Computed values

Compound & Space group & System & Theory & Result \\
\hline
ScTa2Ga4 & I4/mmm & -1.5% biaxial strain in the (001) plane & HSE06 & near-Fermi-level density of states (DOS, window half-width ≈ 0.2 eV) 0.277 states/eV per atom; elastic strain energy 7.736 meV/atom; mean in-plane stress (negative in compression) -4.817 GPa \\
Ta8Si & I4/mmm, #139 & - & r2SCAN & near-Fermi-level density of states (DOS, window half-width ≈ 0.2 eV) 0.786 states/eV per atom \\
MnNi6Ga & P-6m2, #187 & - & LDA & near-Fermi-level density of states (DOS, window half-width ≈ 0.2 eV) 1.310 states/eV per atom; electron spin polarization in an energy window around E_F -3.97 %; highest spin moment of any atom 2.665 μ_B \\
Co2AuSn & P4/mmm, #123 & -2% biaxial strain in the (100) plane & PBEsol & near-Fermi-level density of states (DOS, window half-width ≈ 0.2 eV) 0.811 states/eV per atom; mean Fermi speed 2.108 10⁵ m/s; electron spin polarization in an energy window around E_F -59.56 %; highest spin moment of any atom 0.663 μ_B; elastic strain energy 11.29 meV/atom; mean in-plane stress (negative in compression) -6.712 GPa \\